vacancy-ordered double perovskite Rb2SnBr6 (Fm-3m), at 4 GPa
functional: DFT-LDA
mean atomic volume: 27.3 Å3/atom

Mo1 S3 Se1 W1 (P3m1), under biaxial strain of +2% in the (0001) plane
functional: r²SCAN+D3(BJ)-ATM
mean atomic volume: 19.4 Å3/atom

Si2 Ta1 Ti1 (R-3m)
functional: RPBE
theoretical band gap: 0.00 eV

BC2N (P2221), +2% uniaxial strain along [001]
functional: GGA-PBEsol
remark: without LO-TO splitting
highest Γ-point phonon frequency: 1226 1/cm

Ruddlesden-Popper Sr2SnO4 (I4/mmm)
functional: rigid-ion Morse (force field)
mean atomic volume: 15.0 Å3/atom

Hf3S4Se2 (P3m1)
functional: PET-MAD-S 1.6+D3(BJ) (machine-learned potential)
mean atomic volume: 23.2 Å3/atom

Au2 Mn1 (I4/mmm)
functional: DFT-LDA
average DOS within approximately ±0.2 eV of the Fermi level: 0.350 states/eV per atom
mean magnitude of the group velocity on the Fermi surface: 7.438 10⁵ m/s
spin polarization ratio near the Fermi energy: -7.56 %
highest spin magnetic moment among all atomic sites: 3.823 μB
measured: ordered moment 3 μB (CaC2 type, for Mn)

Ir4CoCu4Al7 (Cmm2), -2.25% biaxial strain in the (100) plane, other dimensions held
functional: MACE-MPA-0 (machine-learned potential)
E_strain: 19.26 meV/atom
avg. in-plane stress (+ = tension): -10.82 GPa

demicheleite-(Cl) (BiSCl) (Pnma), external pressure of 3 GPa
functional: PBE+D3(BJ)
reciprocal of the direction-averaged inverse hole effective mass: 0.580 m0

Cd2 Ge1 O6 Sn1 (R3)
functional: HSE06@PBE
theoretical minimum direct band gap: 3.157 eV

double perovskite Ba2CaIrO6, uniaxial strain ε = +2.4% along [001]
functional: GGA-PBE
remark: not the ground state
tension-positive uniaxial stress: 3.941 GPa

Ge2 Na6 Zn1 (C2/m), keeping the Na6ZnSn2 lattice
functional: r²SCAN+rVV10
average DOS within approximately ±0.2 eV of the Fermi level: 0.051 states/eV per atom